DFT results

| Crystal | Case | Method | Remark | Result |
|---|---|---|---|---|
| H-passivated Si(100)-2×1 with each dimer atom bonded to one H | bis(tert-butylimido)bis(dimethylamido)molybdenum adsorbed, 10 Pa gas pressure, 2.36 nm² cell | transition-state theory on optB88-vdW//r2SCAN+rVV10 | not checked against measurements | log10 of the equilibrium fractional coverage by the intact molecule at 250 °C, ignoring reactions -7.9 |
| amorphous HfO$_2$ with 6.7 OH/nm² | reaction MoCp2H2 → MoH(C5H5)2* + H* (MoCp2H2 = bis(cyclopentadienyl)dihydridomolybdenum), slab cell with a surface area of 1.19 nm² | r2SCAN+rVV10 | not checked against measurements; one patch of a glass that a learned potential made | final-state energy with products adsorbed, relative to reactants at infinite separation 0.18 eV |
| Ru(0001) with O adatoms occupying 25% of the hcp hollow sites in a (2×2) array | reaction Ru(EtCp)2 → C14H17Ru* + H* (by C-H scission, with the H going to the surface's O; Ru(EtCp)2 = bis(ethylcyclopentadienyl)ruthenium) at a full inhibitor layer of aniline (bound by aniline → C6H6N* + ½ H2; 4.0 per nm²), 10 Pa gas pressure, 1.76 nm² cell | transition-state theory on r2SCAN+rVV10 | not checked against measurements; the inhibitors move aside, over an unknown barrier; the product can fall back, so it assumes a further step that takes 1 s; with estimated vibrations | log10 of the net rate per site in s⁻¹ at 150 °C, ignoring competing reactions -28.4; log10 of the net rate per site in s⁻¹ at 250 °C, ignoring competing reactions -25.6; log10 of the net rate per site in s⁻¹ at 350 °C, ignoring competing reactions -23.8 |
| amorphous SiO$_2$ with 4.1 OH/nm² | reaction [C7H17NO2Si]H* + Ru(EtCp)2 → [C7H17NO2Si]Ru(EtCp)* + EtCpH (Ru(EtCp)2 = bis(ethylcyclopentadienyl)ruthenium) at a full inhibitor layer of (3-aminopropyl)triethoxysilane (bound by APTES + H* → SiC7H18NO2* + C2H6O; 1.4 per nm²), 10 Pa gas pressure, 1.45 nm² cell | transition-state theory on optB88-vdW//r2SCAN+rVV10 | not checked against measurements; an unconfirmed saddle; one patch of a glass that a learned potential made; the separated products may be too high; the slab has a lower form; with estimated vibrations | log10 of the net rate per site in s⁻¹ at 150 °C, ignoring competing reactions -21.4; log10 of the net rate per site in s⁻¹ at 250 °C, ignoring competing reactions -16.7; log10 of the net rate per site in s⁻¹ at 350 °C, ignoring competing reactions -14.3 |
| bare cubic TaN(100), distorted | reaction Ru(EtCp)(dmpd) → C14H19Ru* + H* (by C-H scission, on the surface's metal atoms; Ru(EtCp)(dmpd) = (2,4-dimethylpentadienyl)(ethylcyclopentadienyl)ruthenium), 1.54 nm² cell | rev-vdW-DF2//r2SCAN+rVV10 | not checked against measurements; its electronic state is in doubt; other bonds change too; the ideal slab's distortion is peculiar to this cell | final-state energy with products adsorbed, relative to reactants at infinite separation -2.14 eV |
| bare W(110) | reaction Y(MeCp)3 → C18H20Y* + H* (by C-H scission; Y(MeCp)3 = tris(methylcyclopentadienyl)yttrium) at a full inhibitor layer of (dimethylamino)trimethylsilane (bound by SiMe3(NMe2) → SiC5H14N* + ½ H2; 2.0 per nm²), 1.48 nm² cell, gas at 10 Pa | transition-state theory on r2SCAN+rVV10 | not checked against measurements; the inhibitors move aside, over an unknown barrier; with estimated vibrations | Arrhenius E$_a$ of the reaction from the adsorbed state at 250 °C 1.26 eV; base-10 logarithm of the Arrhenius A factor for reaction from the adsorbed precursor state in s⁻¹ at 250 °C 13.1; log10(k/s⁻¹) from the adsorbed state at 250 °C 1.0; log10 of the reverse rate constant in s⁻¹ at 250 °C 5.6; log10 of the reaction probability per impingement at T = 250 °C -9.7 |
| clean Ta(110) | (dimethylamino)trimethylsilane adsorbed, slab cell with a surface area of 1.23 nm² | optB88-vdW//r2SCAN+rVV10 | not checked against measurements | molecular ΔE$_{ads}$ (negative for binding) -1.03 eV |
| amorphous Al2O3 with 7.2 OH per nm² | reaction O-H* + MoO2Cl2 → O-MoO2Cl* + HCl at a full inhibitor layer of octylphosphonic acid (bound by OctPO3H2 → OctPO3H2*; 4.5 per nm²), 1.11 nm² cell, gas at 10 Pa | transition-state theory on optB88-vdW//r2SCAN+rVV10 | not checked against measurements; an unconfirmed saddle; one patch of a glass that a learned potential made; the reference layer relaxed to a lower form; the slab has a lower form; with estimated vibrations | log10 of the net rate per site in s⁻¹ at 250 °C, ignoring competing reactions -20.3; log10 of the net rate per site in s⁻¹ at 400 °C, ignoring competing reactions -15.5; log10 of the net rate per site in s⁻¹ at 550 °C, ignoring competing reactions -12.6 |
| bare Cu(111) | reaction Ir(MeCp)(chd) → C12H14Ir* + H* (by C-H scission; Ir(MeCp)(chd) = (1,3-cyclohexadiene)(methylcyclopentadienyl)iridium), 0.88 nm² cell | r2SCAN+rVV10 | this method missed its lab check on barriers | surface reaction barrier starting from the adsorbed state 1.04 eV; energy of the transition state with respect to the separated reactants 0.12 eV |
| clean Pt(111) | reaction Ru(tmm)(CO)3 → Ru(tmm)(CO)2* + CO* (Ru(tmm)(CO)3 = tricarbonyl(trimethylenemethane)ruthenium) at a full inhibitor layer of 3-hexyne (bound by hexyne → C6H9* + ½ H2; 3.0 per nm²), slab cell with a surface area of 1.67 nm² | rev-vdW-DF2//r2SCAN+rVV10 | not checked against measurements; a higher saddle may lie on the way; a surface atom is drawn up, over an unknown barrier; an unconfirmed saddle; the inhibitors move aside, over an unknown barrier | energy of the transition state with respect to the separated reactants 2.29 eV; surface reaction barrier starting from the adsorbed state 2.84 eV; TS energy on the inhibited surface relative to that on the uninhibited surface, each at its best site 5.29 eV |
| wurtzite CoO(0001) with 5.7 bridging OH per nm² (a model of cobalt's native oxide), carrying the product of RuCp2 → C10H9Ru* + H* (by C-H scission, and then H2O leaves to the gas, taking the surface's OH with it) | reaction Ru(C5H5)(C5H4)* + H2 → RuH(C5H4)* + CpH, slab cell with a surface area of 1.40 nm² | rev-vdW-DF2//r2SCAN+rVV10 | not checked against measurements; the precursor's own reaction is doubtful; this method nearly closes the oxide's gap | surface reaction barrier starting from the adsorbed state 1.91 eV; energy of the transition state with respect to the separated reactants 1.84 eV; final-state energy with products adsorbed, relative to reactants at infinite separation 1.77 eV; overall energy change of reaction from isolated reactants to isolated products 2.49 eV; desorption energy E$_{des}$ of the gas-phase product 0.72 eV |
| clean (100) surface of TiN | SiH3(NSi2H6) adsorbed on a full inhibitor layer of butanethiol (bound by BuSH → C4H9S* + ½ H2; 5.6 per nm²), less one molecule per cell,, slab cell with a surface area of 1.78 nm² | r2SCAN+rVV10 | its electronic state is in doubt; the reference layer relaxed to a lower form | nearest-neighbor distance from the molecule's Si to inhibitor H 3.00 Å; Si height of the precursor above the pristine layer's top heavy atom 3.0 Å; net Bader charge on the adsorbed molecule 0.01 e |
| clean Mo(110) | MoCl5 adsorbed on a full inhibitor layer of butyltrihydroxysilane (bound by Si(nBu)(OH)3 → SiC4H11O3* + ½ H2; 5.2 per nm²), less one molecule per cell,, slab cell with a surface area of 1.54 nm² | transition-state theory on rev-vdW-DF2//r2SCAN+rVV10 | not checked against measurements; each molecule is taken to wait as the bound ion; the adsorbed precursor is ionized, so this holds only at about one per cell; the reference layer relaxed to a lower form; with estimated vibrations | Arrhenius activation energy E$_a$,des for desorption of the intact molecule, T = 400 °C 1.33 eV; 250 °C rate constant for desorption as the intact molecule, as log10(k/s⁻¹) 4.0; 400 °C rate constant for desorption as the intact molecule, as log10(k/s⁻¹) 6.9; 550 °C rate constant for desorption as the intact molecule, as log10(k/s⁻¹) 8.7 |
| β-Si3N4(0001) with 6.0 OH and 6.0 NH per nm², carrying the product of O-H* + Mo(PhEt)2 → O-Mo(PhEt)(PhEt·H)* | reaction Mo(PhEt)(PhEt·H)* + H2 → MoH(PhEt)* + PhEt·H2, 10 Pa gas pressure, 1.50 nm² cell | transition-state theory on rev-vdW-DF2//r2SCAN+rVV10 | not checked against measurements; a higher saddle may lie on the way; a lower path may exist; the reference surface relaxed to a lower form; the slab has a lower form; the surface rearranged as it relaxed; with estimated vibrations | Arrhenius E$_a$ of the reaction from the adsorbed state at 250 °C 1.06 eV; log10(k/s⁻¹) from the adsorbed state at 250 °C 0.8; log10 of the reverse rate constant in s⁻¹ at 250 °C 11.1; log10 of the reaction probability per impingement at T = 250 °C -12.1 |
| a-MoO$_3$ surface (4.1 OH nm⁻²) representing the native oxide of molybdenum | reaction [C5H4N]H* + Ru(EtCp)2 → [C5H4N]Ru(EtCp)* + EtCpH (Ru(EtCp)2 = bis(ethylcyclopentadienyl)ruthenium) at a full inhibitor layer of pyridine (bound by pyridine → C5H4N* + H*; 2.0 per nm²), slab cell with a surface area of 1.46 nm² | rev-vdW-DF2//r2SCAN+rVV10 | not checked against measurements; a structure isn't fully relaxed; one patch of a glass that a learned potential made | final-state energy with products adsorbed, relative to reactants at infinite separation 0.50 eV |
| native-oxide model for ruthenium consisting of a disordered RuO$_2$ layer on Ru(0001) with 3.8 OH per square nanometre | reaction Ru(EtCp)2 → C14H17Ru* + H* (by C-H scission; Ru(EtCp)2 = bis(ethylcyclopentadienyl)ruthenium), 10 Pa gas pressure, 1.57 nm² cell | transition-state theory on r2SCAN+rVV10 | this method missed its lab check on sticking probabilities; an approximate top, which may be no true saddle; one patch of a glass that a learned potential made | Arrhenius E$_a$ of the reaction from the adsorbed state at 250 °C 0.74 eV; base-10 logarithm of the Arrhenius A factor for reaction from the adsorbed precursor state in s⁻¹ at 250 °C 12.7; log10(k/s⁻¹) from the adsorbed state at 250 °C 5.5; log10 of the reverse rate constant in s⁻¹ at 250 °C 0.3; log₁₀ of the forward reaction rate per surface site (s⁻¹) at 250 °C, back reaction ignored 3.5 |
| m-ZrO$_2$(-111), hydroxylated with 4.5 μ2-OH per nm², bearing the product of O-H* + MoO$_2$Br$_2$ → O-MoO$_2$Br* + HBr | reaction MoO2Br* + H2 → MoHOBr(OH)*, 10 Pa gas pressure, 1.33 nm² cell | transition-state theory on HSE06-D3(BJ)//r2SCAN+rVV10 | not checked against measurements; with estimated vibrations | log10(k/s⁻¹) from the adsorbed state at 250 °C -4.5 |
| bare Ru(0001) versus hydroxylated monoclinic ZrO2(-111), with 4.5 bridging OH per nm² | initial uptake of bis(acetylacetonato)dicarbonylruthenium with no inhibitor, precursor at 10 Pa | transition-state theory on rev-vdW-DF2//r2SCAN+rVV10 (no better than guessing on published processes) | this method missed its lab check on sticking probabilities; first steps on ideal surfaces, not a film's selectivity; the limits are for a further step that takes 1 s or no time; this approach missed its lab check on selectivity; uptake on Ru(0001) may be too high; uptake on ZrO2 may be too high | lower bound on the base-10 logarithm of the uptake rate on Ru(0001) relative to ZrO$_2$ at 150 °C 0.0; lower bound on the base-10 logarithm of the uptake rate on Ru(0001) relative to ZrO$_2$ at 350 °C 5.7; upper bound on log10 of the uptake-rate ratio, Ru(0001) to ZrO$_2$, at 150 °C 4.9; upper bound on log10 of the uptake-rate ratio, Ru(0001) to ZrO$_2$, at 350 °C 8.6 |
| amorphous WO$_3$ with 4.1 OH/nm² (model of the native oxide on W) | reaction O-H* + Mo(NMe2)4 → O-Mo(NMe2)3* + HNMe2 (Mo(NMe2)4 = tetrakis(dimethylamido)molybdenum), slab cell with a surface area of 1.46 nm² | r2SCAN+rVV10 | not checked against measurements; one patch of a glass that a learned potential made | final-state energy with products adsorbed, relative to reactants at infinite separation -2.46 eV; overall energy change of reaction from isolated reactants to isolated products -1.44 eV; reaction energy including product desorption, relative to the separated reactants, with the surface annealed -1.55 eV; desorption energy E$_{des}$ of the gas-phase product 1.01 eV |